With r2SCAN+rVV10, we obtain for the reaction Nb-O + H2S → Nb-SH + H-O of one molecule with one Nb-O bond in vitreous Nb₂O₅ (at one typical 2.01 Å bond of the attacked NbO5 unit, leaving O shared by 2 Nb with a bond angle of 141°, transition-state values) (remark: a learned potential made the glass; the attacked bond doesn't fully break) a wavenumber of the imaginary mode with the remaining glass immobilised of 760 cm⁻¹, a distance between the attacked Nb and the leaving O of 2.21 angstrom, a distance of the molecule's sulfur atom from the attacked niobium atom of 2.58 angstrom, a distance between the attacking molecule's sulfur and the transferring hydrogen of 1.66 angstrom and a distance between the leaving-group oxygen and the transferring hydrogen of 1.21 angstrom.

Calculations on the reaction Si-O + NH3 → Si-NH2 + H-O of one molecule with one Si-O bond in amorphous ZrSiO4 (at one 1.64 Å bond picked as typical, with the attacked Si bonded to 4 O, and the leaving O to 2 Si at an angle of 120° to the bond, at the transition state) with r2SCAN+rVV10 (remark: a learned potential made the glass; other bonds change too; the highest of 2 saddles) yield a wavenumber of the imaginary mode with the remaining glass immobilised of 307 cm⁻¹, a distance between the attacked Si and the leaving O of 1.87 angstrom, a distance of the molecule's nitrogen atom from the attacked silicon atom of 1.81 angstrom, a distance between the attacking molecule's nitrogen and the transferring hydrogen of 1.74 angstrom and a distance between the leaving-group oxygen and the transferring hydrogen of 1.03 angstrom.